Computed values

[r²SCAN] amorphous InGaZnO4 (cooled at 3 K/ps), O atom (neighbours Ga at 1.92 Å (which has 4 O), Zn at 1.94 Å (4 O), Ga at 2.00 Å (4 O), Ga at 2.18 Å (5 O); 2.53 Å from the defect) at interstitial H (charge 0; as H on metal; nearest metals Zn at 1.8 Å, Zn at 2.1 Å, In at 2.6 Å, Zn at 2.8 Å and In at 3.1 Å) (remark: a learned potential made the glass; the structure isn't a minimum in HSE06; this form is never the stable one in HSE06): isotropic ¹⁷O hyperfine constant a_iso = -19.9 MHz, principal ¹⁷O hyperfine coupling constant of smallest magnitude = -9.9 MHz, ¹⁷O HFC tensor principal value of intermediate magnitude = -10.0 MHz, largest-magnitude principal value of the ¹⁷O hyperfine tensor = -40.0 MHz